DFT results

Crystal  Space group  Case  Theory  Remark  Work function [eV]
Ge3C  P3m1  (11-20) surface, 5.4 Å film  PBEsol  -  4.58
β-ZrSi  Cmcm  (010) surface, 4.9 Å film  LDA  -  3.15
VNbSe4  P21/c  (001) surface plane, d_slab = 8.6 Å  PBEsol  -  5.03
Ca2SnGe  Amm2  (010) surface plane, d_slab = 7.0 Å  PBEsol  -  3.38
Zr2Ag  I4/mmm  (001) surface plane, d_slab = 11.9 Å  PBE  -  3.85
Au3AgIn  P3m1  (11-20) surface plane, d_slab = 6.9 Å  LDA  -  4.90
B2 ScAg  Pm-3m  (110) surface, 4.8 Å film  PBEsol  -  3.65
WIrO4  Cmmm  (100) surface, 6.6 Å film  r2SCAN  -  6.01
Hf3S2Se2Te2  -  neutral Hf vacancy (next to 1 S, 3 Se and 2 Te) in a sheet, 27-atom cell  PBEsol  -  5.66
Nb2WMo2  R-3m  (10-11) surface plane, d_slab = 11.3 Å  PBE  -  3.38
InAl2P3  P3m1  2D sheet, 1-layer  r2SCAN  doubtful  5.62
Ti2CrSi6  C222  (001) surface plane, d_slab = 12.9 Å  PBEsol  doubtful  3.45